Simulation summary

compound, case, method, remark, result
isolated neutral Al–Mn diatomic system, "lowest electronic state found, relative to the separated-atom limit", scalar-relativistic PBE0, not checked against measurements, two-body interaction energy at 0.15 Å separation 11076.1 eV; two-body interaction energy at 0.2 Å separation 6322.8 eV; two-body interaction energy at 0.25 Å separation 4012.4 eV; two-body interaction energy at 0.3 Å separation 2702.0 eV; two-body interaction energy at 0.35 Å separation 1824.6 eV; two-body interaction energy at 0.4 Å separation 1267.0 eV
isolated neutral O–Ne diatomic system, "lowest electronic state found, relative to the separated-atom limit", scalar-relativistic LDA, not checked against measurements, two-body interaction energy at 2.2 Å separation -0.015 eV; two-body interaction energy at 2.4 Å separation -0.042 eV; two-body interaction energy at 2.6 Å separation -0.040 eV
an isolated pair of neutral Sn and Xe atoms, "lowest electronic state found, relative to the separate atoms", scalar-relativistic ωB97M-V, not checked against measurements, two-body interaction energy at 0.8 Å separation 776.9 eV; two-body interaction energy at 0.9 Å separation 496.5 eV; two-body interaction energy at 1 Å separation 318.4 eV; two-body interaction energy at 1.1 Å separation 208.4 eV; two-body interaction energy at 1.2 Å separation 139.9 eV; two-body interaction energy at 1.3 Å separation 96.27 eV
isolated neutral Ge–In diatomic system, "lowest electronic state found, relative to the separated-atom limit", scalar-relativistic Hartree-Fock, not checked against measurements, two-body interaction energy at 0.3 Å separation 9597.0 eV; two-body interaction energy at 0.35 Å separation 6442.7 eV; two-body interaction energy at 0.4 Å separation 4543.2 eV; two-body interaction energy at 0.5 Å separation 2300.2 eV; two-body interaction energy at 0.6 Å separation 1255.5 eV; two-body interaction energy at 0.7 Å separation 746.9 eV
isolated neutral Ne–Fe diatomic system, "lowest electronic state found, relative to the separated-atom limit", scalar-relativistic r2SCAN, not checked against measurements, two-body interaction energy at 1.6 Å separation 2.563 eV; two-body interaction energy at 1.8 Å separation 1.070 eV; two-body interaction energy at 2 Å separation 0.497 eV; two-body interaction energy at 2.2 Å separation 0.256 eV; two-body interaction energy at 2.4 Å separation 0.142 eV; two-body interaction energy at 2.6 Å separation 0.080 eV
isolated neutral V–Au diatomic system, "lowest electronic state found, relative to the separated-atom limit", scalar-relativistic ωB97M-V, not checked against measurements, two-body interaction energy at 0.3 Å separation 10107.4 eV; two-body interaction energy at 0.35 Å separation 6747.0 eV; two-body interaction energy at 0.4 Å separation 4605.4 eV; two-body interaction energy at 0.45 Å separation 3235.8 eV; two-body interaction energy at 0.5 Å separation 2340.5 eV; two-body interaction energy at 0.6 Å separation 1294.2 eV
isolated neutral P–V diatomic system, "lowest electronic state found, relative to the separated-atom limit", scalar-relativistic MP2, not checked against measurements, two-body interaction energy at 1.8 Å separation -1.567 eV; two-body interaction energy at 2 Å separation -1.368 eV
an isolated pair of neutral Mg and Hg atoms, "lowest electronic state found, relative to the separate atoms", scalar-relativistic r2SCAN, not checked against measurements, two-body interaction energy at 2 Å separation 2.807 eV; two-body interaction energy at 2.2 Å separation 1.306 eV; two-body interaction energy at 2.4 Å separation 0.551 eV; two-body interaction energy at 2.6 Å separation 0.179 eV; two-body interaction energy at 2.8 Å separation 0.004 eV; two-body interaction energy at 3 Å separation -0.070 eV
isolated neutral Ne–Pb diatomic system, "lowest electronic state found, relative to the separated-atom limit", scalar-relativistic LDA, "not checked against measurements; lacks spin-orbit coupling, which matters here", two-body interaction energy at 2.6 Å separation -0.055 eV; two-body interaction energy at 2.8 Å separation -0.079 eV
an isolated pair of neutral Sb and Ba atoms, "lowest electronic state found, relative to the separate atoms", scalar-relativistic ωB97M-V, not checked against measurements, two-body interaction energy at 0.8 Å separation 788.2 eV; two-body interaction energy at 0.9 Å separation 505.0 eV; two-body interaction energy at 1 Å separation 327.9 eV; two-body interaction energy at 1.1 Å separation 219.5 eV; two-body interaction energy at 1.2 Å separation 150.8 eV; two-body interaction energy at 1.3 Å separation 105.6 eV
isolated neutral Fe–Tl diatomic system, "lowest electronic state found, relative to the separated-atom limit", scalar-relativistic ωB97M-V, not checked against measurements, two-body interaction energy at 0.8 Å separation 461.7 eV; two-body interaction energy at 0.9 Å separation 285.4 eV
isolated neutral Li–Rh diatomic system, "lowest electronic state found, relative to the separated-atom limit", scalar-relativistic r2SCAN, not checked against measurements, two-body interaction energy at 0.1 Å separation 9136.7 eV; two-body interaction energy at 0.125 Å separation 6292.1 eV; two-body interaction energy at 0.15 Å separation 4553.9 eV; two-body interaction energy at 0.2 Å separation 2672.2 eV; two-body interaction energy at 0.25 Å separation 1733.6 eV; two-body interaction energy at 0.3 Å separation 1173.3 eV
isolated neutral N–Ta diatomic system, "lowest electronic state found, relative to the separated-atom limit", scalar-relativistic Hartree-Fock, not checked against measurements, two-body interaction energy at 0.2 Å separation 8079.7 eV; two-body interaction energy at 0.25 Å separation 4923.8 eV; two-body interaction energy at 0.3 Å separation 3205.2 eV; two-body interaction energy at 0.35 Å separation 2154.3 eV; two-body interaction energy at 0.4 Å separation 1484.9 eV; two-body interaction energy at 0.45 Å separation 1052.1 eV
an isolated pair of neutral Sc and Lu atoms, "lowest electronic state found, relative to the separate atoms", scalar-relativistic CCSD(T), not checked against measurements, two-body interaction energy at 1.6 Å separation 11.10 eV; two-body interaction energy at 1.8 Å separation 4.523 eV; two-body interaction energy at 2 Å separation 1.787 eV; two-body interaction energy at 2.2 Å separation 0.706 eV
an isolated pair of neutral Cr and Ag atoms, "lowest electronic state found, relative to the separate atoms", scalar-relativistic LDA, not checked against measurements, two-body interaction energy at 1.2 Å separation 50.95 eV; two-body interaction energy at 1.3 Å separation 33.24 eV; two-body interaction energy at 1.4 Å separation 20.87 eV; two-body interaction energy at 1.5 Å separation 12.88 eV; two-body interaction energy at 1.6 Å separation 7.666 eV; two-body interaction energy at 1.8 Å separation 1.944 eV
isolated neutral Mo–Te diatomic system, "lowest electronic state found, relative to the separated-atom limit", scalar-relativistic LDA, not checked against measurements, two-body interaction energy at 2.4 Å separation -3.726 eV
isolated neutral Rb–Nb diatomic system, "lowest electronic state found, relative to the separated-atom limit", scalar-relativistic CCSD(T), not checked against measurements, two-body interaction energy at 1.5 Å separation 27.50 eV; two-body interaction energy at 1.6 Å separation 18.50 eV; two-body interaction energy at 1.8 Å separation 8.183 eV; two-body interaction energy at 2 Å separation 3.481 eV
isolated neutral Cl–Nb diatomic system, "lowest electronic state found, relative to the separated-atom limit", scalar-relativistic MP2, "not checked against measurements; less sure, as one determinant describes the pair poorly", two-body interaction energy at 1.6 Å separation 4.970 eV; two-body interaction energy at 1.8 Å separation -1.101 eV
isolated neutral Tc–Tl diatomic system, "lowest electronic state found, relative to the separated-atom limit", scalar-relativistic LDA, not checked against measurements, two-body interaction energy at 0.9 Å separation 448.2 eV; two-body interaction energy at 1 Å separation 280.0 eV
isolated neutral Se–Os diatomic system, "lowest electronic state found, relative to the separated-atom limit", scalar-relativistic PBE0, "not checked against measurements; lacks spin-orbit coupling, which matters here", two-body interaction energy at 1.8 Å separation -0.080 eV; two-body interaction energy at 2 Å separation -3.083 eV
isolated neutral Sr–Lu diatomic system, "lowest electronic state found, relative to the separated-atom limit", scalar-relativistic ωB97M-V, not checked against measurements, two-body interaction energy at 2.4 Å separation 2.100 eV; two-body interaction energy at 2.6 Å separation 1.225 eV; two-body interaction energy at 2.8 Å separation 0.728 eV; two-body interaction energy at 3 Å separation 0.491 eV
isolated neutral K–Mn diatomic system, "lowest electronic state found, relative to the separated-atom limit", scalar-relativistic Hartree-Fock, not checked against measurements, two-body interaction energy at 1.8 Å separation 7.752 eV; two-body interaction energy at 2 Å separation 4.970 eV; two-body interaction energy at 2.2 Å separation 3.334 eV; two-body interaction energy at 2.4 Å separation 2.292 eV; two-body interaction energy at 2.6 Å separation 1.576 eV; two-body interaction energy at 2.8 Å separation 1.019 eV
isolated neutral Mn–Te diatomic system, "lowest electronic state found, relative to the separated-atom limit", scalar-relativistic CCSD(T), not checked against measurements, two-body interaction energy at 1.3 Å separation 47.60 eV; two-body interaction energy at 1.5 Å separation 20.16 eV; two-body interaction energy at 1.6 Å separation 12.57 eV; two-body interaction energy at 1.8 Å separation 3.905 eV; two-body interaction energy at 2 Å separation 0.081 eV; two-body interaction energy at 2.2 Å separation -1.394 eV
an isolated pair of neutral Mn atoms, "lowest electronic state found, relative to the separate atoms", scalar-relativistic ωB97M-V, not checked against measurements, two-body interaction energy at 0.5 Å separation 1075.5 eV; two-body interaction energy at 0.6 Å separation 538.0 eV; two-body interaction energy at 0.7 Å separation 286.4 eV; two-body interaction energy at 0.8 Å separation 162.0 eV; two-body interaction energy at 0.9 Å separation 93.98 eV; two-body interaction energy at 1 Å separation 54.75 eV
isolated neutral Zn–Kr diatomic system, "lowest electronic state found, relative to the separated-atom limit", scalar-relativistic PBE0, not checked against measurements, two-body interaction energy at 0.25 Å separation 10944.1 eV; two-body interaction energy at 0.3 Å separation 7141.8 eV; two-body interaction energy at 0.35 Å separation 4736.4 eV; two-body interaction energy at 0.4 Å separation 3294.9 eV; two-body interaction energy at 0.45 Å separation 2368.4 eV; two-body interaction energy at 0.5 Å separation 1724.7 eV
isolated neutral S–W diatomic system, "lowest electronic state found, relative to the separated-atom limit", scalar-relativistic PBE0, not checked against measurements, two-body interaction energy at 0.6 Å separation 891.9 eV; two-body interaction energy at 0.7 Å separation 526.6 eV; two-body interaction energy at 0.8 Å separation 323.1 eV
isolated neutral Co–Sb diatomic system, "lowest electronic state found, relative to the separated-atom limit", scalar-relativistic r2SCAN, not checked against measurements, two-body interaction energy at 0.7 Å separation 643.3 eV; two-body interaction energy at 0.8 Å separation 394.9 eV; two-body interaction energy at 0.9 Å separation 249.6 eV
isolated neutral Pd–W diatomic system, "lowest electronic state found, relative to the separated-atom limit", scalar-relativistic PBE0, "not checked against measurements; lacks spin-orbit coupling, which matters here", two-body interaction energy at 1.8 Å separation 2.801 eV; two-body interaction energy at 2 Å separation -0.467 eV; two-body interaction energy at 2.2 Å separation -1.595 eV
isolated neutral Si–Co diatomic system, "lowest electronic state found, relative to the separated-atom limit", scalar-relativistic CCSD(T), not checked against measurements, two-body interaction energy at 0.5 Å separation 752.1 eV; two-body interaction energy at 0.6 Å separation 434.2 eV; two-body interaction energy at 0.7 Å separation 259.8 eV; two-body interaction energy at 0.8 Å separation 151.9 eV; two-body interaction energy at 0.9 Å separation 88.88 eV; two-body interaction energy at 1 Å separation 52.58 eV
isolated neutral Mn–W diatomic system, "lowest electronic state found, relative to the separated-atom limit", scalar-relativistic LDA, not checked against measurements, two-body interaction energy at 0.7 Å separation 667.1 eV; two-body interaction energy at 0.8 Å separation 367.5 eV; two-body interaction energy at 0.9 Å separation 206.8 eV
isolated neutral Ne–Ga diatomic system, "lowest electronic state found, relative to the separated-atom limit", scalar-relativistic MP2, not checked against measurements, two-body interaction energy at 0.15 Å separation 10393.4 eV; two-body interaction energy at 0.2 Å separation 5948.5 eV; two-body interaction energy at 0.25 Å separation 3801.0 eV; two-body interaction energy at 0.3 Å separation 2513.5 eV; two-body interaction energy at 0.35 Å separation 1694.0 eV; two-body interaction energy at 0.4 Å separation 1177.6 eV
isolated neutral B–Hg diatomic system, "lowest electronic state found, relative to the separated-atom limit", scalar-relativistic ωB97M-V, not checked against measurements, two-body interaction energy at 0.2 Å separation 6351.5 eV; two-body interaction energy at 0.25 Å separation 3927.2 eV; two-body interaction energy at 0.3 Å separation 2586.9 eV; two-body interaction energy at 0.35 Å separation 1759.0 eV; two-body interaction energy at 0.4 Å separation 1230.3 eV; two-body interaction energy at 0.45 Å separation 886.4 eV